{"formula": "RuRh5Al6", "sg": "Immm", "case": "tin atom occupying an aluminum lattice site (next to 6 Rh and 2 Ru), 1 in 12", "xc": "HISS", "remark": "doubtful", "N(E) within ~0.4 eV of EF [states/eV per atom]": 0.145}
{"formula": "Fe2PdMnCo5", "sg": "Cm", "xc": "HSE06 hybrid DFT", "N(E) within ~0.4 eV of EF [states/eV per atom]": 0.326, "near-EF spin polarization [%]": -36.07, "largest on-site spin moment [μ_B]": 3.725}
{"formula": "Co4AsSb3", "sg": "Pmm2", "case": "bismuth atom occupying an arsenic lattice site, 1 in 4", "xc": "BEEF-vdW", "N(E) within ~0.4 eV of EF [states/eV per atom]": 0.726}
{"formula": "Ca4Co4BC3", "sg": "I4mm", "xc": "OFR2", "N(E) within ~0.4 eV of EF [states/eV per atom]": 0.483}
{"formula": "V2TiMoS8", "sg": "Pmm2", "case": "phosphorus atom occupying a sulfur lattice site (next to 2 Mo and 1 V), 6.25% P", "xc": "r²SCAN+D3(BJ)", "N(E) within ~0.4 eV of EF [states/eV per atom]": 0.397, "near-EF spin polarization [%]": 17.63, "total magnetic moment per cell [μ_B]": 4.033, "largest on-site spin moment [μ_B]": 0.945}
{"formula": "PdNb2Se6", "sg": "C2/m", "case": "neutral selenium vacancy (site 2 of 3), 27-atom cell", "xc": "DFT-LDA", "N(E) within ~0.4 eV of EF [states/eV per atom]": 0.297}
{"formula": "YSc3Ni4", "sg": "R-3m", "case": "neutral antisite scandium on the nickel sublattice (11-fold site), 32-atom cell", "xc": "DFT (PBEsol)", "N(E) within ~0.4 eV of EF [states/eV per atom]": 0.767}
{"formula": "Hf2Ir2Co2InAl", "sg": "P-4m2", "xc": "r2SCAN meta-GGA", "N(E) within ~0.4 eV of EF [states/eV per atom]": 0.282, "near-EF spin polarization [%]": 79.79, "largest on-site spin moment [μ_B]": 1.325}